DFT results

1. indium gallium aluminum nitride (In₂GaAlN₄) (I-4): GGA-PBE unit cell dimension a 4.782 Å, cell parameter along the c axis 9.370 Å
2. gallium phosphide (GaP) (I-4m2), biaxially strained by +2.4% in the (001) plane: GGA-PBEsol unit cell dimension a 3.936 Å, cell parameter along the c axis 5.317 Å
3. monoclinic HfO2 (P21/c), La substituting for Hf, 1 in 8: GGA-PBEsol unit cell dimension a 5.229 Å, b-axis length 5.239 Å, cell parameter along the c axis 5.337 Å, avg. dopant–NN distance (7 neighbors) 2.369 Å, change in average atomic volume 4.975 %
4. Ti3VO8 (Cmmm), Sc substituting for Ti (site 1 of 2), 1 in 6: GGA-PBEsol unit cell dimension a 6.441 Å, b-axis length 6.563 Å, cell parameter along the c axis 5.904 Å, avg. dopant–NN distance (6 neighbors) 2.067 Å, change in average atomic volume 2.040 %
5. bismuth selenide (Bi₂Se) (P-3m1), substitutional Fe impurity at the Bi site (site 3 of 4), doped with 12.5% iron: rev-vdW-DF2 unit cell dimension a 4.038 Å, cell parameter along the c axis 24.08 Å, avg. dopant–NN distance (6 neighbors) 2.745 Å, change in average atomic volume -8.932 %
6. TiO2 (Pnma): GGA-PBEsol unit cell dimension a 5.915 Å, b-axis length 3.720 Å, cell parameter along the c axis 9.028 Å
7. Pd₆Si₂Ge (P3): GGA-PBEsol unit cell dimension a 6.550 Å, cell parameter along the c axis 3.429 Å
8. TiMo2SiC4 (P3m1): r²SCAN unit cell dimension a 3.197 Å, cell parameter along the c axis 22.14 Å
9. Ca-Au-Pb compound Ca₂Au₂Pb (P4/mbm), substitutional Bi impurity at the Pb site, substituted fraction x = 1/6: GGA-PBEsol unit cell dimension a 7.953 Å, cell parameter along the c axis 3.844 Å, avg. dopant–NN distance (14 neighbors) 3.485 Å, change in average atomic volume 0.258 %
10. CO₂ (P3₁21), substitutional Al impurity at the C site, substituted fraction x = 1/18: r²SCAN unit cell dimension a 4.123 Å, cell parameter along the c axis 4.629 Å, avg. dopant–NN distance (4 neighbors) 1.692 Å, change in average atomic volume 4.750 %
11. gallium aluminum antimonide (Ga₄AlSb₅) (Imm2), substitutional Ge impurity at the Ga site (site 1 of 2), doped with 12.5% germanium: r²SCAN unit cell dimension a 4.378 Å, b-axis length 21.86 Å, cell parameter along the c axis 6.153 Å, avg. dopant–NN distance (4 neighbors) 2.719 Å, change in average atomic volume 1.383 %
12. barium strontium oxide (BaSrO₄) (Pmn2₁): GGA-PBEsol unit cell dimension a 5.074 Å, b-axis length 8.161 Å, cell parameter along the c axis 5.497 Å, ρ_calc 4.216 g/cc, mean nearest-neighbour (NN) spacing 1.843 Å, smallest interatomic separation 1.489 Å
13. TiSnO4 (I-4m2), Sb substituting for Sn, 1 in 5: GGA-PBE unit cell dimension a 3.903 Å, cell parameter along the c axis 10.31 Å, avg. dopant–NN distance (6 neighbors) 2.015 Å, change in average atomic volume 0.052 %
14. aluminum gallium magnesium oxide (AlGaMgO₄) (R3m): GGA-PBEsol unit cell dimension a 3.146 Å, cell parameter along the c axis 25.32 Å
15. titanium niobium indium carbide (TiNbInC) (P-6m2), substitutional N impurity at the C site, substituted fraction x = 1/8: GGA-PBE unit cell dimension a 3.138 Å, cell parameter along the c axis 14.46 Å, avg. dopant–NN distance (6 neighbors) 2.154 Å, change in average atomic volume -0.422 %
16. InGa5Te6 (Cm): r2SCAN+D3(BJ) unit cell dimension a 7.123 Å, b-axis length 12.34 Å, cell parameter along the c axis 8.871 Å, ρ_calc 5.434 g/cc, mean nearest-neighbour (NN) spacing 2.574 Å, angle between the a and c axes of the conventional cell 105.5 °
17. Au-Ag compound AuAg₃ (P6₃/mmc): GGA-PBEsol unit cell dimension a 5.736 Å, cell parameter along the c axis 4.700 Å, ρ_calc 12.91 g/cc, mean nearest-neighbour (NN) spacing 2.866 Å, smallest interatomic separation 2.866 Å
18. InGa₂P₂As (P3m1): GGA-PBEsol unit cell dimension a 4.002 Å, cell parameter along the c axis 9.809 Å
19. alpha-W, substitutional Mo atom, doped with 12.5% molybdenum: LDA unit cell dimension a 3.140 Å, avg. dopant–NN distance (8 neighbors) 2.719 Å, change in average atomic volume -0.315 %
20. lanthanum bismuth antimonide (La₄BiSb) (I4mm): GGA-PBE unit cell dimension a 4.691 Å, cell parameter along the c axis 18.39 Å
21. rutile SnO₂, biaxially strained by +3% in the (001) plane: GGA-PBE unit cell dimension a 4.965 Å, cell parameter along the c axis 3.189 Å; vs lab value: unstrained SnO2 (tetragonal, P42/mnm): a = 4.737, c = 3.186 Å
22. In6Te3Se2S (P3m1), Pb substituting for In (site 2 of 6), 1 in 24: PBE+D3(BJ) unit cell dimension a 4.185 Å, cell parameter along the c axis 25.26 Å, avg. dopant–NN distance (4 neighbors) 2.889 Å, change in average atomic volume 0.877 %
23. SnGeSi2O8 (Cmm2): GGA-PBE unit cell dimension a 6.205 Å, b-axis length 6.349 Å, cell parameter along the c axis 5.808 Å
24. palladium tantalum selenide (PdTa₂Se₅) (Cmcm): PBE+D3(BJ) unit cell dimension a 3.495 Å, b-axis length 12.85 Å, cell parameter along the c axis 15.75 Å, ρ_calc 8.109 g/cc, mean nearest-neighbour (NN) spacing 2.552 Å, average interlayer spacing 6.423 Å